Ta8B11 in Imm2 | DFT-r2SCAN | width of the hyperbolic range of photon energy: 0.00 eV | chroma C*: 2 | lightness L*: 77 | redness a*: 0.00 | yellowness b*: 2 | ratio of the second-greatest to the greatest of the three principal plasma energies: 0.91
La3GaO in Pm-3m | r2SCAN+rVV10 | width of the hyperbolic range of photon energy: 0.00 eV | chroma C*: 4 | lightness L*: 82.4 | redness a*: 4 | yellowness b*: 0.0 | least plasma energy over polarisations: 4.02 eV